Calculated properties

Task: estimate the DFT-r2SCAN result for the B$_\text{Si}$–F$_\text{O}$ center in hafnium(IV) silicate (space group I4$_{1}$/amd) (lowest formation energy configuration for each q) (remark: not checked against measurements).
Answer: relaxation volume ΔV$_{rel}$ of the 0 charge state -4.0 Å3, biaxial strain coefficient of the formation energy, (001) plane, tensile strain positive, charge state q = 0 46 meV/%, strain derivative of the defect formation energy for uniaxial stress along [100] (tensile strain positive), charge state 0, minimum over defect orientations -11 meV/% and dE_f/dε for uniaxial stress ∥ [100] (ε > 0 in tension, q = 0, max. over orientations) 54 meV/%

Q: What does DD-r²SCAN give for Y on Hf's site next to interstitial H in monoclinic HfO2 (space group P21/c) (in its lowest form at each charge) (remark: not checked against measurements)?
A: The relaxation volume ΔV$_{rel}$ of the 0 charge state is 6.8 Å3, the biaxial strain coefficient of the formation energy, (001) plane, tensile strain positive, charge state q = 0 is -174 meV/% and the dE_f/dε (uniaxial stress ∥ [100], tensile ε > 0, q = 0) is -49 meV/%.

Task: estimate the DFT-r2SCAN result for a Ni$_\text{Mg}$ center in magnesium monoxide (lowest formation energy configuration for each q) (remark: not checked against measurements).
Answer: relaxation volume of the defect with charge +1, electron chemical potential at the VBM -1.7 Å3 and V$_{rel}$ (q = +1, E$_{F}$ = CBM) 8.1 Å3

Task: estimate the DFT-HSE06 result for the As$_\text{Ge}$–Si$_\text{Ge}$ center in tetragonal germanium oxide (lowest formation energy configuration for each q) (remark: not checked against measurements).
Answer: relaxation volume of the defect with charge -1, electron chemical potential at the VBM 5.8 Å3, V$_{rel}$ (q = -1, E$_{F}$ = CBM) -2.6 Å3, change in formation energy per unit tensile biaxial strain in the (001) plane for charge state -1 with the Fermi level at the valence band maximum -80 meV/% and first derivative of the defect formation energy with respect to tensile strain, [100] uniaxial stress, q = -1, Fermi level pinned at the top of the valence band -22 meV/%

Task: estimate the DFT-r2SCAN result for the F$_\text{O}$–Zr$_\text{Sc}$ center in cubic scandium(III) oxide (space group Ia$\bar{3}$) (lowest formation energy configuration for each q) (remark: not checked against measurements).
Answer: relaxation volume of the defect with charge +1, electron chemical potential at the VBM 5.2 Å3 and V$_{rel}$ (q = +1, E$_{F}$ = CBM) 6.6 Å3

Task: estimate the DFT-r2SCAN result for an Ar$_\text{i}$ center in rutile tin(IV) oxide (in the lowest-energy configuration along its migration path) (remark: not checked against measurements).
Answer: relaxation volume ΔV$_{rel}$ of the 0 charge state 13.4 Å3

Q: What does DFT-r2SCAN give for a W$_\text{Si}$ center in zinc-blende SiGe (space group F$\bar{4}$3m) (ordered alloy, lowest-energy configuration for each charge state) (remark: not checked against measurements)?
A: The relaxation volume ΔV$_{rel}$ of the 0 charge state is 7.2 Å3, the biaxial strain coefficient of the formation energy, (001) plane, tensile strain positive, charge state q = 0 is -49 meV/% and the dE_f/dε (uniaxial stress ∥ [110], tensile ε > 0, q = 0) is -24 meV/%.

Q: What does DFT-r2SCAN give for a Mo$_\text{i}$ center in gallium monophosphide (in the lowest-energy configuration along its migration path) (remark: not checked against measurements)?
A: The relaxation volume ΔV$_{rel}$ of the 0 charge state is 7.0 Å3.

Task: estimate the DD-r²SCAN result for the Be$_\text{Al}$–C$_\text{N}$ center in aluminium nitride (lowest formation energy configuration for each q) (remark: not checked against measurements).
Answer: relaxation volume of the defect with charge -1, electron chemical potential at the VBM 0.8 Å3, V$_{rel}$ (q = -1, E$_{F}$ = CBM) -6.2 Å3, change in formation energy per unit tensile biaxial strain in the (001) plane for charge state -1 with the Fermi level at the valence band maximum -139 meV/% and first derivative of the defect formation energy with respect to tensile strain, [100] uniaxial stress, q = -1, Fermi level pinned at the top of the valence band -49 meV/%

Task: estimate the DFT-r2SCAN result for the Ga$_\text{Si}$–Na$_\text{i}$ center in quartz (silicon(IV) oxide) (space group P3$_{2}$21) (lowest formation energy configuration for each q) (remark: not checked against measurements).
Answer: relaxation volume of the defect with charge +1, electron chemical potential at the VBM 22.0 Å3 and V$_{rel}$ (q = +1, E$_{F}$ = CBM) 36.9 Å3

Task: estimate the DD-r²SCAN result for the Fe$_\text{Ga}$–Li$_\text{Ga}$ center in gallium mononitride (lowest formation energy configuration for each q) (remark: the spin is unsure; not checked against measurements).
Answer: relaxation volume ΔV$_{rel}$ of the 0 charge state 3.1 Å3, biaxial strain coefficient of the formation energy, (001) plane, tensile strain positive, charge state q = 0 -78 meV/%, strain derivative of the defect formation energy for uniaxial stress along [100] (tensile strain positive), charge state 0, minimum over defect orientations -37 meV/% and dE_f/dε for uniaxial stress ∥ [100] (ε > 0 in tension, q = 0, max. over orientations) -21 meV/%

Task: estimate the DFT-HSE06 result for the N$_\text{O}$–Zn$_\text{Al}$ center in α-aluminium oxide (space group R$\bar{3}$c) (lowest formation energy configuration for each q) (remark: not checked against measurements).
Answer: relaxation volume of the defect with charge -1, electron chemical potential at the VBM 7.9 Å3 and V$_{rel}$ (q = -1, E$_{F}$ = CBM) -0.4 Å3

Task: estimate the DFT-r2SCAN result for B trapped at a vacancy of Si in MoSi2 (space group I4/mmm) (B next to 5 Si and 5 Mo) (remark: rough, from a coarse k-mesh).
Answer: defect relaxation volume -5.1 Å3

Q: What does DD-r²SCAN give for the N$_\text{C}$–Ti$_\text{Si}$ center in 4H-carborundum (lowest formation energy configuration for each q) (remark: not checked against measurements)?
A: The relaxation volume of the defect with charge +1, electron chemical potential at the VBM is 2.2 Å3, the V$_{rel}$ (q = +1, E$_{F}$ = CBM) is 2.7 Å3, the change in formation energy per unit tensile biaxial strain in the (001) plane for charge state +1 with the Fermi level at the valence band maximum is -147 meV/%, the strain derivative of the defect formation energy for uniaxial stress along [100] (tensile strain positive), charge state +1, E$_{F}$ at the VBM, minimum over defect orientations is -76 meV/% and the formation energy change per unit tensile strain under [100] uniaxial stress, highest value over orientations, q = +1, E$_{F}$ at the valence band maximum is -25 meV/%.

Task: estimate the DFT-HSE06 result for the Al$_\text{In}$–Si$_\text{In}$ center in bixbyite indium sesquioxide (space group Ia$\bar{3}$) (lowest formation energy configuration for each q) (remark: not checked against measurements).
Answer: relaxation volume of the defect with charge +1, electron chemical potential at the VBM -17.9 Å3, V$_{rel}$ (q = +1, E$_{F}$ = CBM) -12.0 Å3, biaxial strain coefficient of the defect formation energy ((001) plane, tensile positive), lowest value over all orientations, charge state +1, Fermi energy at the valence-band edge 130 meV/%, max. slope of formation energy vs. (001) biaxial tensile strain across orientational variants of the defect, q = +1, E$_{F}$ = VBM 285 meV/%, strain derivative of the defect formation energy for uniaxial stress along [110] (tensile strain positive), charge state +1, E$_{F}$ at the VBM, minimum over defect orientations -16 meV/% and formation energy change per unit tensile strain under [110] uniaxial stress, highest value over orientations, q = +1, E$_{F}$ at the valence band maximum 138 meV/%

Task: estimate the DFT-r2SCAN result for a Pd$_\text{i}$ center in wurtzite beryllium monoxide (space group P6$_{3}$mc) (in the lowest-energy configuration along its migration path) (remark: not checked against measurements).
Answer: relaxation volume ΔV$_{rel}$ of the 0 charge state 23.0 Å3